Mo2NiRu3 (P-6m2, No. 187), (11-20) facet, 8.2-Å-thick slab / r2SCAN / magnetic moment: 0.18 μB/atom
magnesium nitride (Ia-3, No. 206), point defect Ni(Mg), substitution level 1/24 / r2SCAN+rVV10 / net spin moment of the cell: 2 μB / largest spin moment on one atom: 1.462 μB
GeIrTa (P-43m, No. 215) / r2SCAN / volume: 18.7 Å³/atom
Ba2Rh3IrSn4 (P-4m2), Cd substituting for Sn (site 2 of 3), 1 in 16 / r2SCAN / lattice constant a: 4.598 Å / lattice constant c: 11.02 Å / mean distance from the doped site to its 4 nearest neighbours: 2.764 Å / change in volume per atom: -0.120 %